First-principles data

bare TiN(100) surface, ordered monolayer of the thiol C12H26S (R-SH → RS* + ½ H2, R = dodecyl), molecules packed at 3.74 per nm², 1 to a cell by r²SCAN+rVV10 on rev-vdW-DF2 geometries (remark: not checked against measurements) -> ΔE_rxn per molecule (vs uncoated surface + gas, negative if favourable) -2.28 eV, Φ_bare 2.80 eV
Zr5Sb3Se in P63/mcm, r2SCAN structure by DFT-PBEsol -> average Fermi velocity 3.53 ×10⁵ m/s
amorphous Al2O3/monolayer MoS2 stack, O atom (bonded to 3 Al at 1.72 to 1.82 Å; 2.4 Å from the defect's centre; 2.6 Å into the amorphous Al2O3 from the interface) at an O dangling bond (backed by one Al) (charge -1; 1.3 Å into the amorphous Al2O3 from the interface) in a stack by HSE06 on HSE06+D3(BJ) geometries (remark: one small model of the interface) -> ground-state O partial charge from intrinsic atomic orbitals -0.93 e
A-type lanthanum oxide, Si(La) center, q = -1 by DFT-r2SCAN -> q_Bader(O) averaged over 2 atoms 1.7 Å from the defect center -1.55 e, Bader charge of one O atom 1.8 Å from the defect center -1.55 e, q_Bader(La) averaged over 4 atoms 3.3 Å from the defect center 2.07 e, Bader charge of one O atom 3.4 Å from the defect center -1.40 e, average Bader charge of 2 O atoms 3.5 Å from the defect center (lower-valued of 2 types at that distance) -1.38 e, net Bader charge of one oxygen atom located 3.5 Å from the center of the defect, for the higher-valued of 2 kinds of site there -1.33 e
Si dangling bond (backed by two O and one Si) with added Cl near the interface of SiO2 on Si(110), 1.4 Å deep in a-SiO2, measured from interface 1 by DFT-HSE06 (remark: one site in one model; the site was built around H, so may be tight; a lower structure may be missing; not checked against measurements) -> defect passivation energy with chemical potentials set by Cl2 molecules (Fermi energy at Si midgap, negative if exothermic) -2.69 eV, ΔE_rxn for passivation (HCl in, 1/2 H2 out, EF at Si midgap, neg. = exothermic) -1.71 eV
gaseous SiCl2(PH3), name: dichloro(phosphine)silicon by ωB97X-D3(BJ) -> net Hirshfeld charge on the Si atom 0.09 e, Hirshfeld charge per Cl atom -0.20 e, Hirshfeld charge of the phosphine ligand 0.30 e
clean Ge(001) 2×1, reaction C2H2(g) → C2H2* (addition to dangling bonds; one C atom bonds to each site) at neighbouring atoms of two dimers in one row (bare Ge and bare Ge), slab model with a 2.56 nm² lateral cell by rev-vdW-DF2//r²SCAN+rVV10 (remark: r2SCAN+rVV10 missed its lab check on barriers) -> barrier height referenced to the adsorbed state 0.73 eV, ETS − E(separated reactants) 0.32 eV, Ea,rev 0.41 eV
reaction Ni(tmeda)* → Ni* + tmeda* on Ni/Si-terminated NiSi(111), tmeda: tetramethylethylenediamine by optB88-vdW//rev-vdW-DF2 (remark: the same calculation in rev-vdW-DF2 missed its lab check) -> transition-state energy relative to the adsorbed reactant 0.93 eV
β-silicon nitride, Fe(i) center, N↑ − N↓ equivalent to 3 μB at q = -1 and 2 μB at q = -2, higher-lying local minimum at q = -1 by DD-r²SCAN (remark: a lower electronic state was found; the carrier changes its orbital on the way; such barriers missed their lab check, and real ones can be far lower) -> activation barrier for capture of an electron at charge -1, Marcus model 0.07 eV
freestanding HfO2 membrane with (112) faces and 8 cation layers, derived from the tetragonal P42/nmc polymorph, planes indexed using lattice constants 3.6, 3.6, 5.2 Å, after adsorption of 3 H2O on each face of the 36 Å² cell by one-shot HSE06 on r²SCAN+rVV10 orbitals and geometries (remark: not checked against measurements; it may have no barrier to the lower form; only metastable) -> energy with respect to the bulk monoclinic (P21/c) phase and isolated H2O at 0 K 100.7 meV per cation
hydroxylated α-Al2O3(0001), with 15.3 bridging OH per nm², band of the Hf-Cl stretch of Cl bonded to Hf (one mode per cell) at the reacting site after the step O-H* + O-HfCl3* → (O)2HfCl2* + HCl (earlier: HfCl4 binds at O-H and loses Cl as HCl), 1.4 nm² cell by DFT-PBEsol (remark: the product may have lower forms) -> mean length of the bonds involved in the stretch 2.393 angstrom
CH3NH2* → CH2NH2* + H* on Ru(10-11) by harmonic transition-state theory on optB88-vdW//rev-vdW-DF2 (remark: the same calculation in rev-vdW-DF2 missed its lab check on barriers) -> log10(k1/s⁻¹), forward step, T = 200 °C 6.4, log10(k1/s⁻¹), forward step, T = 300 °C 7.4, log10(k1/s⁻¹), forward step, T = 400 °C 8.1, log10 kb (s⁻¹ per site, unit coverages) at 300 °C 5.1, base-10 logarithm of the reactive sticking coefficient at 300 °C 0.0
amorphous Ta2O5 surface bearing 4.7 OH groups per nm², reaction [C5H7O2]* + MoCl5 → Cl* + [C5H7O2]MoCl4* at a full inhibitor layer of acetylacetone (enol) (bound by Hacac + OH* → C5H7O2* + H2O; 3.1 per nm²), 1.27 nm² of surface per supercell by optB88-vdW//r²SCAN+rVV10 (remark: not checked against measurements; in the adsorbed product the ligand only bridges to the surface; one patch of a glass that a learned potential made; the slab has a lower form) -> E(adsorbed products) − E(separated reactants) -0.73 eV
amorphous phase of In-Ga-Zn-O with 2:1:2 cation stoichiometry, O atom (bonded to 1 In, 1 Ga and 1 Zn at 1.90 to 2.08 Å), defect-free, melt-quenched sample 1 by DFT-r2SCAN (remark: such values missed their lab check; a learned potential made the glass) -> ¹⁷O quadrupole coupling constant (C_Q) 3.15 MHz, asymmetry parameter η of the electric field gradient tensor 0.62
In2O3 (bixbyite), (111) surface, no adsorbates, ligand transfer O* + COF2 → O-COF* + F*, which hands F to a top In atom (originally bonded to 5 O), periodic surface cell, 1.78 nm² in area by r²SCAN+rVV10 -> zero-point energy correction to the pre-reaction adsorption energy 0.05 eV, difference in zero-point vibrational energy between the product and the separated reactants 0.05 eV
HfCl4 adsorbed on a freestanding MoS2 monolayer with one S vacancy per 16 top-layer S sites, non-dissociative adsorption, θ = 0.72 nm⁻² by r²SCAN+rVV10 -> E_def(surface) 0.00 eV, adsorbate contribution to the deformation energy 0.02 eV, interaction energy of the strained adsorbate and surface in the distortion/interaction analysis -0.54 eV, change in nonlocal dispersion energy on adsorption -0.38 eV, zero-point energy change upon adsorption (ΔZPE) 0.01 eV, maximum harmonic frequency of the adsorbate 395 cm⁻¹